According to DFT (PBEsol), Ag migration by the interstitial mechanism in C (Fd-3m) (path: the lowest for long-range travel, charge 0) (remark: a change of spin could lower the barrier; a rival form or path lies close; the same calculation in r2SCAN missed its lab check) has a pressure derivative of the migration barrier, dE_m/dP of 0.4 Å3, a minimum ∂E_m/∂ε_biax over orientations, (001) plane, tensile strain positive of -109 meV/%, a dE_m/dε for in-plane biaxial strain, (001) plane (ε > 0 in tension, max. over orientations) of 156 meV/%, a lower limit over orientations of the slope of hopping barrier versus tensile strain, uniaxial loading along [110] of -123 meV/% and a max. dE_m/dε over orientations (uniaxial stress ∥ [110], tensile ε > 0) of 277 meV/%.
According to r2SCAN meta-GGA, Cl migration by the interstitial mechanism in wurtzite GaN (P63mc) (path: the lowest for long-range travel, charge +1) (remark: a rival form or path lies close; not checked against measurements) has a pressure derivative of the migration barrier, dE_m/dP of 1.7 Å3, a strain derivative of the migration barrier for biaxial strain in the (001) plane (tensile positive) of -215 meV/%, a lower limit over orientations of the slope of hopping barrier versus tensile strain, uniaxial loading along [100] of -118 meV/% and a max. dE_m/dε over orientations (uniaxial stress ∥ [100], tensile ε > 0) of 18 meV/%.
According to DFT (PBEsol), migration of the N_O–V_O pair in C-type Sc2O3 (path: the lowest for long-range travel, charge +1) (remark: a rival form or path lies close; not checked against measurements) has a pressure derivative of the migration barrier, dE_m/dP of 3.9 Å3, a minimum ∂E_m/∂ε_biax over orientations, (001) plane, tensile strain positive of -135 meV/%, a dE_m/dε for in-plane biaxial strain, (001) plane (ε > 0 in tension, max. over orientations) of 13 meV/%, a lower limit over orientations of the slope of hopping barrier versus tensile strain, uniaxial loading along [110] of -90 meV/% and a max. dE_m/dε over orientations (uniaxial stress ∥ [110], tensile ε > 0) of 19 meV/%.
At the HSE06 hybrid DFT level, potassium interstitial migration in ordered Hf0.5Zr0.5O2 (Pc, No. 7) (an ordered alloy, path: the lowest for long-range travel along one line, charge +1) (remark: a rival form or path lies close; not checked against measurements) shows a pressure derivative of the migration barrier, dE_m/dP of 1.8 Å3, a strain derivative of the migration barrier for biaxial strain in the (001) plane (tensile positive) of 76 meV/% and a strain sensitivity of the diffusion (migration) barrier, ∂E_m/∂ε, uniaxial stress along [100], tension positive of 53 meV/%.
At the DFT (PBEsol) level, In migration by the interstitial mechanism in monoclinic HfO2 (P21/c) (path: the lowest for long-range travel within one plane, charge +3) (remark: a rival form or path lies close; not checked against measurements) shows a pressure derivative of the migration barrier, dE_m/dP of 10.2 Å3, a strain derivative of the migration barrier for biaxial strain in the (001) plane (tensile positive) of -45 meV/% and a strain sensitivity of the diffusion (migration) barrier, ∂E_m/∂ε, uniaxial stress along [100], tension positive of -67 meV/%.
At the r2SCAN meta-GGA level, migration of the B_Si–V_Si pair in 4H-SiC (P63mc, No. 186) (path: the lowest for long-range travel within one plane, charge -2) (remark: a rival form or path lies close; the pair may not be bound; not checked against measurements) shows a pressure derivative of the migration barrier, dE_m/dP of -0.3 Å3.
At the HSE06 hybrid DFT level, migration of the Si_Ga–V_Ga pair in GaAs (path: the lowest for long-range travel, charge -2) (remark: the same calculation in r2SCAN missed its lab check) shows a pressure derivative of the migration barrier, dE_m/dP of -1.7 Å3, a minimum ∂E_m/∂ε_biax over orientations, (001) plane, tensile strain positive of -45 meV/%, a dE_m/dε for in-plane biaxial strain, (001) plane (ε > 0 in tension, max. over orientations) of 115 meV/%, a lower limit over orientations of the slope of hopping barrier versus tensile strain, uniaxial loading along [110] of -26 meV/% and a max. dE_m/dε over orientations (uniaxial stress ∥ [110], tensile ε > 0) of 61 meV/%.
According to r2SCAN meta-GGA, germanium interstitial migration in CuAu-I ordered In0.5Ga0.5As (P-4m2, No. 115) (an ordered alloy, path: the lowest for long-range travel within one plane, charge +2) (remark: a rival form or path lies close; not checked against measurements) has a pressure derivative of the migration barrier, dE_m/dP of 3.1 Å3, a strain derivative of the migration barrier for biaxial strain in the (001) plane (tensile positive) of -51 meV/%, a minimum strain derivative of the migration barrier over orientations, for tensile strain under uniaxial stress along [100] of the tetragonal cell of -89 meV/% and a max. dE_m/dε over orientations (uniaxial stress ∥ [100], tetragonal cell, tensile ε > 0) of 39 meV/%.
According to DFT (PBEsol), S migration by the interstitial mechanism in alpha-Al2O3 (R-3c) (path: the lowest for long-range travel, charge -2) (remark: a rival form or path lies close; not checked against measurements) has a pressure derivative of the migration barrier, dE_m/dP of -1.7 Å3, a strain derivative of the migration barrier for biaxial strain in the (001) plane (tensile positive) of 65 meV/%, a lower limit over orientations of the slope of hopping barrier versus tensile strain, uniaxial loading along [100] of -34 meV/% and a max. dE_m/dε over orientations (uniaxial stress ∥ [100], tensile ε > 0) of 110 meV/%.
According to HSE06 hybrid DFT, sodium interstitial migration in m-ZrO2 (path: the lowest for long-range travel within one plane, charge +1) (remark: a rival form or path lies close; not checked against measurements) has a pressure derivative of the migration barrier, dE_m/dP of 6.3 Å3, a strain derivative of the migration barrier for biaxial strain in the (001) plane (tensile positive) of -161 meV/% and a strain sensitivity of the diffusion (migration) barrier, ∂E_m/∂ε, uniaxial stress along [100], tension positive of -28 meV/%.
According to DFT (PBEsol), migration of the Al_Ir–V_Ir pair in Ir (path: the lowest for long-range travel) (remark: this method missed its lab check) has a pressure derivative of the migration barrier, dE_m/dP of 2.2 Å3, a minimum ∂E_m/∂ε_biax over orientations, (111) plane, tensile strain positive of -144 meV/%, a dE_m/dε for in-plane biaxial strain, (111) plane (ε > 0 in tension, max. over orientations) of -54 meV/%, a lower limit over orientations of the slope of hopping barrier versus tensile strain, uniaxial loading along [100] of -144 meV/% and a max. dE_m/dε over orientations (uniaxial stress ∥ [100], tensile ε > 0) of 38 meV/%.
According to DFT (PBEsol), H migration by the interstitial mechanism in Ta (Im-3m) (path: the lowest for long-range travel) (remark: this method missed its lab check) has a pressure derivative of the migration barrier, dE_m/dP of 0.1 Å3, a minimum ∂E_m/∂ε_biax over orientations, (110) plane, tensile strain positive of -38 meV/%, a dE_m/dε for in-plane biaxial strain, (110) plane (ε > 0 in tension, max. over orientations) of 7 meV/%, a lower limit over orientations of the slope of hopping barrier versus tensile strain, uniaxial loading along [100] of -22 meV/% and a max. dE_m/dε over orientations (uniaxial stress ∥ [100], tensile ε > 0) of 10 meV/%.